## molybdenum (110) surface with an ordered (2×1) oxygen adlayer in three-fold hollows at half-monolayer coverage, reaction Ru(EtCp)2 → C14H17Ru* + H* (by C-H scission, on the surface's metal atoms; Ru(EtCp)2 = bis(ethylcyclopentadienyl)ruthenium) at a full inhibitor layer of aniline (bound by aniline → C6H6N* + ½ H2; 3.9 per nm²), less one molecule per cell,, 1.82 nm² cell, gas at 10 Pa
transition-state theory on rev-vdW-DF2//r2SCAN+rVV10 results
remark: not checked against measurements; assumes that the H is carried off; with estimated vibrations
log10 of the net rate per site in s⁻¹ at 150 °C, for this reaction in the absence of competing ones: -10.5
log10 of the net rate per site in s⁻¹ at 250 °C, for this reaction in the absence of competing ones: -8.7
log10 of the net rate per site in s⁻¹ at 350 °C, for this reaction in the absence of competing ones: -7.4

## bare W(110) slab, reaction [C4H9S]* + Mo(NMe2)4 → NMe2* + [C4H9S]Mo(NMe2)3 (Mo(NMe2)4 = tetrakis(dimethylamido)molybdenum) at a full inhibitor layer of butanethiol (bound by BuSH → C4H9S* + ½ H2; 6.1 per nm²), less one molecule per cell,, 1.48 nm² cell
rev-vdW-DF2//r2SCAN+rVV10 results
remark: not checked against measurements; from a constrained structure, not a true saddle; the reference layer relaxed to a lower form
apparent activation energy relative to the separated reactants: 5.36 eV
surface reaction barrier starting from the adsorbed state: 5.86 eV

## amorphous SiO2 with 4.1 OH per nm², reaction O-H* + HfCl4 → O-HfCl3* + HCl at a full inhibitor layer of (dimethylamino)dimethyl(3,3,3-trifluoropropyl)silane (bound by SiMe2(C2H4CF3)(NMe2) + H* → SiC5H10F3* + C2H7N; 2.1 per nm²), less one molecule per cell,, 1.45 nm² cell, gas at 10 Pa
transition-state theory on HSE06-D3(BJ)//r2SCAN+rVV10 results
remark: not checked against measurements; one patch of a glass that a learned potential made; the slab has a lower form; with estimated vibrations
Arrhenius activation energy of the reaction from the adsorbed state at 250 °C: 0.61 eV
log10 of the rate constant from the adsorbed state in s⁻¹ at 250 °C: 7.2
log10 of the reverse rate constant in s⁻¹ at 250 °C: 9.7
Arrhenius-form activation energy for release of the gaseous product from the surface at 250 °C: 0.31 eV
log10 of the first-order rate constant for desorption of the gaseous product in s⁻¹ at 250 °C: 12.6
log10 of the reaction probability at 250 °C: -1.0

## bare Cu(111) slab, reaction CoCp(CO)2 → Co(CO)2* + C5H5* (CoCp(CO)2 = dicarbonyl(cyclopentadienyl)cobalt) at a full inhibitor layer of aniline (bound by aniline → C6H6N* + ½ H2; 5.4 per nm²), 1.48 nm² cell
optB88-vdW//r2SCAN+rVV10 results
remark: not checked against measurements; a surface atom is drawn up, over an unknown barrier; from a constrained structure, not a true saddle; its electronic state is in doubt
apparent activation energy relative to the separated reactants: 2.32 eV
surface reaction barrier starting from the adsorbed state: 2.85 eV
shift of the transition-state energy by the inhibitor, inhibited less uninhibited surface, each at its best site: 2.71 eV

## Si₀.₅Ge₀.₅(100) with Si-OH and Ge-H on every dimer, zigzagging between the two sides of the row, reaction O-H* + Hf(NMe2)4 → O-Hf(NMe2)3* + HNMe2 (Hf(NMe2)4 = tetrakis(dimethylamido)hafnium), 1.22 nm² cell
r2SCAN+rVV10 results
remark: not checked against measurements; one random arrangement of the alloy
reaction energy from the separated reactants to the adsorbed products: -2.31 eV
reaction energy from the separated reactants to the separated products: -1.49 eV
reaction energy for desorption of the gaseous product: 0.83 eV

## pristine TiN(100), reaction C2H5O* → C2H5* + O* at a full inhibitor layer of ethanol (bound by EtOH → C2H5O* + ½ H2; 6.7 per nm²), 1.78 nm² cell
RPBE//r2SCAN+rVV10 results
remark: r2SCAN+rVV10 missed its lab check on layers' densities and losses
activation energy: 2.03 eV

## bare Pt(111), reaction C6H9* + H2O → hexyne + OH* at a full inhibitor layer of 3-hexyne (bound by hexyne → C6H9* + ½ H2; 3.0 per nm²), 1.67 nm² cell
RPBE//r2SCAN+rVV10 results
remark: r2SCAN+rVV10 missed its lab check on layers' densities and losses
surface reaction barrier starting from the adsorbed state: 2.18 eV
apparent activation energy relative to the separated reactants: 2.29 eV
reaction energy from the separated reactants to the adsorbed products: 1.10 eV
reaction energy from the separated reactants to the separated products: 0.42 eV
reaction energy for desorption of the gaseous product: -0.68 eV

## wurtzite CoO(0001) with 5.7 bridging OH per nm² (a model of cobalt's native oxide), carrying the product of Mo(CO)6 → Mo(CO)5* + CO, reaction Mo(CO)5* + H2 → Mo(CO)4(H2)* + CO, 1.40 nm² cell, gas at 10 Pa
transition-state theory on HSE06-D3(BJ)//r2SCAN+rVV10 results
remark: not checked against measurements; a lower path may exist; the ligand could probably leave far faster unaided
log10 of the net rate per site in s⁻¹ at 150 °C, for this reaction in the absence of competing ones: -8.6
log10 of the net rate per site in s⁻¹ at 250 °C, for this reaction in the absence of competing ones: -6.1
log10 of the net rate per site in s⁻¹ at 350 °C, for this reaction in the absence of competing ones: -4.4
log10 of the net rate per site in s⁻¹ at 450 °C, for this reaction in the absence of competing ones: -3.1

## amorphous Ta₂O₅ with 4.7×10¹⁴ OH/cm², reaction MoCl5 → MoCl4* + Cl* at a full inhibitor layer of aniline (bound by aniline + OH* → C6H6N* + H2O; 3.9 per nm²), 1.27 nm² cell, gas at 10 Pa
transition-state theory on r2SCAN+rVV10 results
remark: not checked against measurements; from a constrained structure, not a true saddle; its electronic state is in doubt; one patch of a glass that a learned potential made; the adsorbed precursor is ionized, so this holds only at about one per cell; the constraint may raise the top; the slab has a lower form; with estimated vibrations
log10 of the frequency factor for reaction of the adsorbed molecule in s⁻¹ at 400 °C: 12.5

## Si(110) covered by a monolayer of hydrogen (one atom bound to each uppermost Si), tricarbonyl(2,3-dimethylbutadiene)ruthenium adsorbed, 1.25 nm² cell
transition-state theory on HSE06-D3(BJ)//r2SCAN+rVV10 results
remark: not checked against measurements
log10[k_des,mol (s⁻¹)] at 150 °C: 12.5

## distorted cubic TaN(100), bare, reaction Ta(NMe2)5 → Ta(NMe2)4* + NMe2* (Ta(NMe2)5 = pentakis(dimethylamido)tantalum) at a full inhibitor layer of bis(dimethylamino)dimethylsilane (bound by SiMe2(NMe2)2 → SiC4H12N* + C2H6N*; 1.3 per nm²), less one molecule per cell,, 1.54 nm² cell
r2SCAN+rVV10 results
remark: not checked against measurements; its electronic state is in doubt; the ideal slab's distortion is peculiar to this cell
reaction energy from the separated reactants to the adsorbed products: -2.28 eV

## Mo native oxide, modeled as a-MoO₃ with 4.1 OH/nm², reaction Ru(tmm)(CO)3 → Ru(tmm)(CO)2* + CO (Ru(tmm)(CO)3 = tricarbonyl(trimethylenemethane)ruthenium) at a full inhibitor layer of (dimethylamino)trimethylsilane (bound by SiMe3(NMe2) + H* → SiC3H9* + C2H7N; 2.7 per nm²), less one molecule per cell,, 1.46 nm² cell, gas at 10 Pa
transition-state theory on optB88-vdW//r2SCAN+rVV10 results
remark: not checked against measurements; a structure isn't fully relaxed; from a constrained structure, not a true saddle; one patch of a glass that a learned potential made; with estimated vibrations
log10 of the rate constant from the adsorbed state in s⁻¹ at 250 °C: -3.9